Simulation summary

| compound | space group | case | functional | remark | lowest optical phonon frequency at Γ (imaginary shown as negative) [cm^-1] |
|---|---|---|---|---|---|
| Ti2Ag3 | Cmcm | - | EAM (force field) | - | 70.70 |
| hexagonal Al1 C2 Ti1 W2 | P6_3/mmc | - | SevenNet-l3i5 (machine-learned potential) | - | 34.94 |
| tetragonal Al1 Co2 Cu1 | P4/mmm | - | DFT (PBEsol) | - | 91.56 |
| hexagonal Ga1 La1 Li1 | P6_3/mmc | - | DFT (r2SCAN) | - | 59.03 |
| trigonal Ca3 Hf1 O9 Sc2 | P-3m1 | - | MACE-MPA-0 (machine-learned potential) | - | -191.7 |
| tetragonal Mo1 Rh3 Ti4 | P4/mmm | - | PET-OMat-S (machine-learned potential) | - | 66.50 |
| monoclinic Co2 Nb3 Si4 V1 | C2 | - | DFT (PBEsol) | - | 116.7 |
| triclinic C4H12P10S8 | P-1 | 1 GPa | PET-MAD-S 1.6+D3(BJ) (machine-learned potential) | doubtful: it relaxed to a cell whose proportions differ from the given one's by over 8% | 52.86 |
| rhombohedral P1 Sb2 Te4 | R-3m | - | r2SCAN+rVV10 | - | 33.65 |
| Hf3Mn2Pd | P4/mmm | - | SevenNet-0 (machine-learned potential) | - | 46.51 |
| GeSeTe | - | sheet, +0.5% biaxial strain in its plane | vdW-DF-cx | - | 80.77 |
| hexagonal Co1 Ir1 Nb1 | P6_3/mmc | - | hybrid DFT (HSE06) | - | 123.2 |
| PtCo2Ni2Si10 | R3m | - | MACE-MPA-0 (machine-learned potential) | - | 35.21 |
| monoclinic Cs1 H1 Sn1 | P2_1/m | - | PET-OMat-S (machine-learned potential) | - | 47.08 |
| orthorhombic Ni6 Pd5 Pt1 | Pmm2 | - | MACE-MPA-0 (machine-learned potential) | - | 24.17 |
| Mg2ZnSnSe4 | Pmm2 | - | MACE-MPA-0 (machine-learned potential) | - | -63.45 |
| tetragonal Al4 Cu1 Ti5 | P4/mmm | - | EAM (force field) | - | 42.92 |
| orthorhombic Al1 Ba3 Ga1 Sn2 | Imm2 | - | PET-MAD-S 1.6 (machine-learned potential) | - | 43.91 |
| Rb3K2LiBi2 | R-3m | - | PET-OMat-S+D3(BJ) (machine-learned potential) | - | 30.48 |
| trigonal H6 Li1 Mn1 Tl2 | P-3m1 | - | PET-OMat-S (machine-learned potential) | doubtful: it relaxed to a cell whose proportions differ from the given one's by over 8% | 34.15 |
| LaRuMnSi2 | I-4m2 | - | DFT-LDA | doubtful | 140.5 |
| Z-phase TaCrN | P4/nmm | - | PET-OMat-S (machine-learned potential) | - | 102.6 |
| tetragonal Hf1 Mg1 Sb2 Ti2 | I4mm | - | DFT (PBEsol) | - | 72.50 |
| rhombohedral Al1 Te6 Y3 | R-3 | - | MACE-MPA-0 (machine-learned potential) | - | 53.08 |
| C7H8Se | P21 | at 1 GPa | r2SCAN+D3(BJ) | - | 37.33 |
| orthorhombic Ga1 Sc3 | Immm | - | SevenNet-0 (machine-learned potential) | - | 61.21 |
| cubic Ge1 Mn1 Rh1 Ti1 | F-43m | - | DFT (PBEsol) | - | 216.8 |
| orthorhombic Al8 As1 N7 | Fmm2 | - | PET-OMAD-S+D3(BJ) (machine-learned potential) | - | 123.3 |
| cubic Ir1 Ta7 | Pm-3 | - | SevenNet-0 (machine-learned potential) | - | 85.52 |
| WMo2Ni | P4/mmm | - | MACE-MPA-0 (machine-learned potential) | - | 114.1 |
| monoclinic Ca1 O8 P4 Sr1 | Cm | - | MACE-MPA-0+D3(BJ) (machine-learned potential) | - | -395.9 |
| orthorhombic Ni1 Pt1 Zn7 | Fmm2 | - | DFT (PBEsol) | - | 89.16 |